First-principles data

According to RPBE//rev-vdW-DF2, O3(ads) → O2(ads) + O(ads) on the Rh(111) surface (remark: it probably has a faster way to split; no saddle, as the path falls straight to the products; a reactant or product has no intact minimum) has an E_max of the proposed path vs. gas-phase reactant of -1.76 eV. At the rev-vdW-DF2 level, SiH2F2(ads) → SiHF2(ads) + H(ads) on the Ru(0001) surface (remark: this method missed its lab check; it probably has a faster way to split; no saddle was found on the path; a reactant or product has no intact minimum) shows an E_max of the proposed path vs. gas-phase reactant of -0.19 eV. At the rev-vdW-DF2 level, the reaction AlH3(N(CH3)3)* → AlH2(N(CH3)3)* + H* on Ir(111) precovered with 11.6 Al per nm² (1.03 nm² cell) (remark: this method missed its lab check on clean surfaces' barriers; the surface itself rearranges; the search may have missed a lower arrangement of the layer; no saddle, as the path falls straight to the products) shows an E_max of the proposed path vs. gas-phase reactant of -1.38 eV. At the RPBE//rev-vdW-DF2 level, *Al(CH3)3 decomposition to *Al(CH3)2 + *CH3 over the Al-terminated (100) facet of RuAl already covered by 22.3 Ru adatoms per nm² (1.07 nm² cell) (remark: the program warned about an electronic state; the layer is metastable; no saddle was found on the path) shows an E_max of the proposed path vs. gas-phase reactant of -1.96 eV and a gas-referenced peak energy of the proposed pathway relative to that on the bare surface of -2.26 eV. At the r²SCAN+rVV10//rev-vdW-DF2 level, the reaction TaCp(CO)4* → TaCp(CO)3* + CO* on Si-terminated TaSi2(10-12) (remark: the same calculation in rev-vdW-DF2 missed its lab check; no saddle, and the path may rise further) shows an E_max of the proposed path vs. gas-phase reactant of -1.29 eV. According to rev-vdW-DF2, O2(ads) → 2 O(ads) on mixed-terminated (Al/Ni) NiAl(110) (remark: this method missed its lab check; it probably has a faster way to split; no saddle, as the path falls straight to the products; a reactant or product has no intact minimum) has an E_max of the proposed path vs. gas-phase reactant of -1.82 eV. At the optB88-vdW//rev-vdW-DF2 level, H transfer to the surface, SiH3OC(CH3)(CHC(CH3)(O))* → SiH2OC(CH3)(CHC(CH3)(O))* + H*, on Ni(111) (remark: the same calculation in rev-vdW-DF2 missed its lab check; it probably has a faster way to split; no saddle was found on the path; further bonds break past the saddle) shows an E_max of the proposed path vs. gas-phase reactant of -0.94 eV. At the RPBE//rev-vdW-DF2 level, SiBrI3(ads) → SiI3(ads) + Br(ads) on TiSi(210) (Si termination, b < c < a setting) (remark: it probably has a faster way to split; no saddle was found on the path) shows an E_max of the proposed path vs. gas-phase reactant of -0.63 eV.